We ran r2SCAN on CuAlSeS (space group I212121) (elements: S and Se) and found that its lowest S–Se antisite pair formation energy is -0.03 eV.